Calculated properties

Compound  System  Method  Number of vacant Hf sites left  Number of vacant O sites left  Number of atoms left out of place (interstitial, shifted or on another element's site)  Number of atoms that took a like atom's site  Final distance of the struck atom from its site [Å]
HfO2  recoiling O atom, monoclinic baddeleyite structure, axes a < b < c, β = 99°, bonded to 3 Hf, 192-atom cell at 0 K, kicked about 3° off [001], 69° from pointing at a bonded neighbour, on a line that passes 1.0 Å from the O atom 2.6 Å ahead, one trajectory after a recoil of 24.8 eV  r2SCAN molecular dynamics  0.00  1  2  1  4.7